First-principles data

We ran RPBE + defect scattering theory on a substitutional beryllium impurity in Ru in P63/mmc, no. 194 and found that its Tr(Δρ_0)/(3c) (c → 0) is 6.86 μΩ cm per at.%.
When the etch step (*O)3Si(CF3) + HF(g) → (*O)3SiF + CHF3(g) (HF replacing CF3) on hydroxylated α-cristobalite SiO2(101) (4.9 OH/nm², single silanols) (simulation box with 1.63 nm² in-plane area) is calculated with HSE06-D3(BJ)//r2SCAN+rVV10, the lowest unoccupied eigenvalue of the reacted slab, referenced to the vacuum level, with no gas-phase products present is -1.40 eV.
We ran HSE06-D3(BJ)//r2SCAN+rVV10 on the reaction O-H* + Mo(C6H6)2 → O-Mo(C6H6)(C6H6·H)* on model native oxide of W: a-WO3, 4.1 OH nm⁻² (1.46 nm² of surface per supercell) (remark: not checked against measurements; a structure isn't fully relaxed; its electronic state is in doubt; one patch of a glass that a learned potential made) and found that its final-state energy with products adsorbed, relative to reactants at infinite separation is -1.02 eV.
When ClF3 adsorption on clean Ia-3 In2O3(111) (coverage 0.56 per nm², reacted: split into F2Cl (on In and O) and F (on In), 1 Cl-F bond opened) is calculated with RPBE-D3//r2SCAN+rVV10 (remark: not checked against measurements; other products may be lower), the reactive chemisorption energy, gas-phase reference (negative = exothermic) is -3.35 eV.